| formula | case | theory | remark | result |
|---|---|---|---|---|
| dissociation of adsorbed AlH₂Cl into AlH₂* and Cl* on Al-terminated NiAl(100) | - | harmonic transition-state theory on optB88-vdW//rev-vdW-DF2 | the same calculation in rev-vdW-DF2 missed its lab check on barriers; an earlier saddle may be higher | log10 of the forward rate constant in s⁻¹ (200 °C) 10.0; log10 of the forward rate constant in s⁻¹ (300 °C) 10.4; log10 of the forward rate constant in s⁻¹ (400 °C) 10.6; log10 of the backward rate constant in s⁻¹ (300 °C, per site at unit coverages) 8.4; log10 of the reaction probability per collision from the gas (300 °C) 0.0 |
| decomposition of surface-bound MoF₆ to surface-bound MoF₅ and F on Mo(110) with 3.6 coadsorbed CH₃ per nm² | periodic surface cell of 1.12 square nanometres | harmonic transition-state theory on RPBE//rev-vdW-DF2 | it may split as it lands; the saddle is mainly another motion than the bond's breaking; may be too fast, as any rise to the separated fragments isn't counted; further bonds break past the saddle | log10 of the forward rate constant in s⁻¹ (200 °C) 7.1; log10 of the forward rate constant in s⁻¹ (300 °C) 8.1; log10 of the forward rate constant in s⁻¹ (400 °C) 8.8 |
| reaction Ir(MeCp)(cod)* + O* → Ir(cyclo[C(CH2)CHCHCHCH])(cod)* + OH* on Ir(211) precovered with 7.7 O per nm² | 1.82 nm² cell, cod: 1,5-cyclooctadiene | harmonic transition-state theory on optB88-vdW//rev-vdW-DF2 | the same calculation in rev-vdW-DF2 missed its lab check on clean surfaces' barriers; an adsorbed state may be short-lived; may be too fast, as any rise to the separated fragments isn't counted | log10 of the forward rate constant in s⁻¹ (200 °C, per site at unit coverages) 1.4; log10 of the forward rate constant in s⁻¹ (300 °C, per site at unit coverages) 3.4; log10 of the forward rate constant in s⁻¹ (400 °C, per site at unit coverages) 4.8 |
| CH₃OH* → CH₂OH* + H* on EtCp-precovered Ru(101̄5) (1.8 EtCp/nm²) | periodic surface cell of 1.69 square nanometres | harmonic transition-state theory on rev-vdW-DF2 | this method missed its lab check on clean surfaces' barriers | log10 of the forward rate constant in s⁻¹ (200 °C) 8.0; log10 of the forward rate constant in s⁻¹ (300 °C) 8.8; log10 of the forward rate constant in s⁻¹ (400 °C) 9.5; log10 of the backward rate constant in s⁻¹ (300 °C, per site at unit coverages) 3.5 |
| reaction Rh(C2H4)2(acac)* → Rh(C2H4)2* + acac* on Rh(111) precovered with 6.4 CH3 per nm² | 1.57 nm² cell, acac: acetylacetonate | harmonic transition-state theory on r2SCAN+rVV10//rev-vdW-DF2 | the same calculation in rev-vdW-DF2 missed its lab check on clean surfaces' barriers; the barrier may be too high, as the path starts above the reactants' lowest state; the saddle is mainly another motion than the bond's breaking; the slab's lower magnetic state isn't used; may be too fast, as any rise to the separated fragments isn't counted | log10 of the forward rate constant in s⁻¹ (200 °C) -4.2; log10 of the forward rate constant in s⁻¹ (300 °C) -1.7; log10 of the forward rate constant in s⁻¹ (400 °C) 0.0; log10 of the reaction probability per collision from the gas (300 °C, if the layer doesn't block it) -11.2 |
| dissociation of adsorbed AlH₃(N(CH₃)₃) into adsorbed AlH₃ and adsorbed N(CH₃)₃ on Al/Ru-terminated RuAl(110) | - | harmonic transition-state theory on rev-vdW-DF2 | this method missed its lab check on barriers; it probably has a faster way to split | log10 of the forward rate constant in s⁻¹ (200 °C) 6.9; log10 of the forward rate constant in s⁻¹ (300 °C) 8.1; log10 of the forward rate constant in s⁻¹ (400 °C) 9.0; log10 of the backward rate constant in s⁻¹ (300 °C, per site at unit coverages) 8.7; log10 of the reaction probability per collision from the gas (300 °C) 0.0 |
| the reaction Al(EtCp)(CH3)2* → Al(CH3)2* + (EtCp)* on Al-terminated Ni2Al3(10-11) | - | harmonic transition-state theory on r2SCAN+rVV10//rev-vdW-DF2 | the same calculation in rev-vdW-DF2 missed its lab check on barriers; an adsorbate's ring lies on the surface, and has nearly left its metal | log10 of the forward rate constant in s⁻¹ (200 °C) 11.5; log10 of the forward rate constant in s⁻¹ (300 °C) 11.5; log10 of the forward rate constant in s⁻¹ (400 °C) 11.5 |
| bond cleavage in adsorbed SiBr₄ yielding SiBr₃* + Br* on the Mo/Si termination of tetragonal MoSi₂(110) | - | harmonic transition-state theory on rev-vdW-DF2 | this method missed its lab check on barriers; the barrier may be too low, as DFT didn't follow the whole path | log10 of the forward rate constant in s⁻¹ (200 °C) 8.8; log10 of the forward rate constant in s⁻¹ (300 °C) 9.4; log10 of the forward rate constant in s⁻¹ (400 °C) 9.8; log10 of the backward rate constant in s⁻¹ (300 °C, per site at unit coverages) 3.9; log10 of the reaction probability per collision from the gas (300 °C) 0.0 |
| reaction Hf(NH3)CpCl* → Hf(HCl)(NH2)(Cp)* on Hf/N-terminated HfN(100) | - | harmonic transition-state theory on RPBE//rev-vdW-DF2 | only an estimate, as no saddle converged; a reactant or product has no intact minimum | log10 of the forward rate constant in s⁻¹ (200 °C) -3.7; log10 of the forward rate constant in s⁻¹ (300 °C) -0.5; log10 of the forward rate constant in s⁻¹ (400 °C) 1.8 |
| reaction Cu(P(CH3)3)(Cp)* → Cu(Cp)* + P(CH3)3* on Al-terminated θ-CuAl2(001) precovered with 6.0 C2H5 per nm² | periodic surface cell of 1.83 square nanometres | harmonic transition-state theory on rev-vdW-DF2 | this method missed its lab check on clean surfaces' barriers; the surface itself rearranges; it may split as it lands; the layer rearranges into a higher form than its reference, and a lower one may exist; the search may have missed a lower arrangement of the layer; getting through the layer probably has a higher barrier; may be too fast, as any rise to the separated fragments isn't counted | log10 of the forward rate constant in s⁻¹ (200 °C) -8.0; log10 of the forward rate constant in s⁻¹ (300 °C) -4.6; log10 of the forward rate constant in s⁻¹ (400 °C) -2.2 |
| reaction Cu(hfac)(vtms)* → Cu(hfac)* + vtms* on Al/Cu-terminated η2-CuAl(001) (axes b < c < a) | hfac: hexafluoroacetylacetonate, vtms: vinyltrimethylsilane, SiC5H12 | harmonic transition-state theory on rev-vdW-DF2 | this method missed its lab check on barriers; it probably has a faster way to split; only an estimate, as no saddle converged | log10 of the forward rate constant in s⁻¹ (200 °C) 6.9; log10 of the forward rate constant in s⁻¹ (300 °C) 8.0; log10 of the forward rate constant in s⁻¹ (400 °C) 8.8; log10 of the backward rate constant in s⁻¹ (300 °C, per site at unit coverages) 2.9; log10 of the reaction probability per collision from the gas (300 °C) 0.0 |
| the reaction SiF2CH3* → SiFCH3* + F* on Si-terminated tetragonal WSi2(112) | - | harmonic transition-state theory on RPBE//rev-vdW-DF2 | the surface itself rearranges; the barrier may be far too high, as the top wasn't joined to the reactant; no saddle, as the path falls straight to the products | log10 of the forward rate constant in s⁻¹ (200 °C) 4.5; log10 of the forward rate constant in s⁻¹ (300 °C) 5.7; log10 of the forward rate constant in s⁻¹ (400 °C) 6.7; log10 of the backward rate constant in s⁻¹ (300 °C, per site at unit coverages) 6.4 |
| decomposition of SiH₃CH₃* to SiH₂CH₃* + H* on Co/Si-terminated CoSi(100) preloaded with 1.9 (Cp)/nm² | periodic surface cell of 1.56 square nanometres | harmonic transition-state theory on optB88-vdW//rev-vdW-DF2 | the same calculation in rev-vdW-DF2 missed its lab check on clean surfaces' barriers; it may split as it lands | log10 of the forward rate constant in s⁻¹ (200 °C) 11.3; log10 of the forward rate constant in s⁻¹ (300 °C) 11.6; log10 of the forward rate constant in s⁻¹ (400 °C) 11.8 |
| reaction CO₂* → CO* + O* on Al-terminated D023-ZrAl₃(110) | - | harmonic transition-state theory on rev-vdW-DF2 | this method missed its lab check on barriers | log10 of the forward rate constant in s⁻¹ (200 °C) 11.4; log10 of the forward rate constant in s⁻¹ (300 °C) 11.7; log10 of the forward rate constant in s⁻¹ (400 °C) 11.9; log10 of the backward rate constant in s⁻¹ (300 °C, per site at unit coverages) 0.4; log10 of the reaction probability per collision from the gas (300 °C) 0.0 |
| reaction Ni(CH2CHCH2)(Cp)* → Ni(CH2CHCH)(Cp)* + H* on Ni/Si-terminated NiSi(010) (axes b < a < c) | - | harmonic transition-state theory on r2SCAN+rVV10//rev-vdW-DF2 | the same calculation in rev-vdW-DF2 missed its lab check on barriers | log10 of the forward rate constant in s⁻¹ (200 °C) 4.5; log10 of the forward rate constant in s⁻¹ (300 °C) 6.1; log10 of the forward rate constant in s⁻¹ (400 °C) 7.2; log10 of the reaction probability per collision from the gas (300 °C) 0.0 |
| AlH(CH₃)₂* dissociation to Al(CH₃)₂* and H* on the Al/Rh-terminated RhAl(110) surface at a preadsorbed Al coverage of 15.8 nm⁻² | periodic surface cell of 1.01 square nanometres | harmonic transition-state theory on optB88-vdW//rev-vdW-DF2 | the same calculation in rev-vdW-DF2 missed its lab check on clean surfaces' barriers; the surface itself rearranges | log10 of the forward rate constant in s⁻¹ (200 °C) 10.1; log10 of the forward rate constant in s⁻¹ (300 °C) 10.7; log10 of the forward rate constant in s⁻¹ (400 °C) 11.1; log10 of the backward rate constant in s⁻¹ (300 °C, per site at unit coverages) 12.6; log10 of the reaction probability per collision from the gas (300 °C) 0.0 |
| the reaction SiH2I2* → SiH2I* + I* on Si-terminated Mo3Si(110) precovered with 14.8 F per nm² | 1.35 nm² cell | harmonic transition-state theory on RPBE//rev-vdW-DF2 | the surface itself rearranges; the layer rearranges into a lower form than its reference; an adsorbed state may be short-lived; it may split as it lands; the layer has a lower arrangement that the search missed; counts from the reactant's rearranged layer; the top may be too high, as its layer is in a higher form than the reactant's; may include a further rebuilding of the surface; only an estimate, as no saddle converged; the reactant is unbound in this method, so this means little | log10 of the forward rate constant in s⁻¹ (200 °C) -28.5; log10 of the forward rate constant in s⁻¹ (300 °C) -21.5; log10 of the forward rate constant in s⁻¹ (400 °C) -16.6 |